When RbNaPuO3 in P21/m is calculated with r²SCAN, the E_above_hull is 41 meV/atom, the cohesion energy is 4.76 eV atom⁻¹, the density is 6.29 g cm⁻³ and the ΔE_f with SOC is -2.517 eV atom⁻¹.
We ran r²SCAN on CaCo2 in Fd-3m, cubic and found that its formation energy from the elements is 0.18 eV atom⁻¹.